Within optB88-vdW//rev-vdW-DF2, F–H bond scission in adsorbed HF on Rh(111) with a F precoverage of 13.9 × 10^14 cm⁻² (periodic surface cell of 1.01 square nanometres) (remark: the same calculation in rev-vdW-DF2 missed its lab check on clean surfaces' barriers; an adsorbed state may be short-lived; the reactant is unbound in this method, so this means little; the top lies below the separated reactants or products) is found to have an activation energy (E_a) relative to the adsorbed reactant state of 2.15 eV.
Within RPBE//rev-vdW-DF2, the reaction H2* → 2 H* on Ru(0001) precovered with 2.0 tmm per nm² (1.02 nm² cell, tmm: trimethylenemethane) is found to have an activation energy (E_a) relative to the adsorbed reactant state of 0.01 eV, a reverse barrier referenced to the products adsorbed separately of 0.74 eV, a saddle-point energy with respect to the gaseous reactant of -0.18 eV and a transition-state energy relative to that on the clean surface, both referenced to the gas phase of 0.06 eV.
Within optB88-vdW//rev-vdW-DF2, the reaction MeCpH* → (MeCp)* + H* on Pt(111) (MeCpH: 1-methylcyclopentadiene) (remark: the same calculation in rev-vdW-DF2 missed its lab check) is found to have an activation energy (E_a) relative to the adsorbed reactant state of 0.71 eV and a saddle-point energy with respect to the gaseous reactant of -1.61 eV.
the reaction Al(C2H5)(Cp)* → Al(Cp)* + C2H5* on Al/Sc-terminated Al3Sc(111) was studied in optB88-vdW//rev-vdW-DF2 (remark: the same calculation in rev-vdW-DF2 missed its lab check), where its activation energy (E_a) relative to the adsorbed reactant state equals 0.66 eV.
Within rev-vdW-DF2, hydrogen transfer from adsorbed SiH3N(C(CH3)(NCH3))(CH3) to the Si-terminated (111) face of NiSi2 (forming SiH2N(C(CH3)(NCH3))(CH3)* + H*) (remark: this method missed its lab check; it probably has a faster way to split) is found to have an activation energy (E_a) relative to the adsorbed reactant state of 0.17 eV and a saddle-point energy with respect to the gaseous reactant of -0.92 eV.
the dissociation of adsorbed CH2CHCH into adsorbed CH2CHC and H on Ir(111) was studied in r2SCAN+rVV10//rev-vdW-DF2 (remark: the same calculation in rev-vdW-DF2 missed its lab check), where its activation energy (E_a) relative to the adsorbed reactant state equals 0.27 eV.
the reaction Ti(CH3)2Cp2* → Ti(cyclo[CCHCHCHCH])(CH3)2(Cp)* + H* on Si-terminated C54-TiSi2(111) precovered with 17.6 Ti per nm² (periodic surface cell of 1.82 square nanometres) was studied in r2SCAN+rVV10//rev-vdW-DF2 (remark: the same calculation in rev-vdW-DF2 missed its lab check on clean surfaces' barriers; the program warned about an electronic state; it may split as it lands; may include the slab's own magnetism; the barrier may be too low, as DFT didn't follow the whole path), where its activation energy (E_a) relative to the adsorbed reactant state equals 0.05 eV.
the elementary step CC(O)CHCO* + * → CHC(C)O* + CO* on Mo(111) was studied in RPBE//rev-vdW-DF2, where its activation energy (E_a) relative to the adsorbed reactant state equals 0.80 eV.
Within r2SCAN+rVV10//rev-vdW-DF2, the dissociation of adsorbed SiCl3N(C(CH3)(NCH(CH3)2))(CH(CH3)2) into adsorbed iPr-amd and adsorbed SiCl3 on Co/Si-terminated CoSi(100) (iPr-amd: N,N'-diisopropylacetamidinate) (remark: the same calculation in rev-vdW-DF2 missed its lab check; a lower, chelated state may have been missed; only an estimate, as no saddle converged; the slab's lower magnetic state isn't used; further bonds break past the saddle) is found to have an activation energy (E_a) relative to the adsorbed reactant state of 0.79 eV.
Within optB88-vdW//rev-vdW-DF2, the reaction Ta((CH3)3CN)(NH2)* → Ta((CH3)3CNH)(NH)* on N-terminated ε-TaN(10-11) (remark: the same calculation in rev-vdW-DF2 missed its lab check) is found to have an activation energy (E_a) relative to the adsorbed reactant state of 2.11 eV.
scission of surface-bound B2 to 2 surface-bound B atoms on the Al/Ni termination of NiAl(110) was studied in RPBE//rev-vdW-DF2 (remark: the surface itself rearranges; the saddle has no imaginary mode on a rigid slab), where its activation energy (E_a) relative to the adsorbed reactant state equals 0.92 eV.
Within rev-vdW-DF2, the SiI2* → SiI* + I* step on the Si-terminated IrSi(011) slab (axes b < a < c) (remark: this method missed its lab check) is found to have an activation energy (E_a) relative to the adsorbed reactant state of 0.25 eV and a saddle-point energy with respect to the gaseous reactant of -3.10 eV.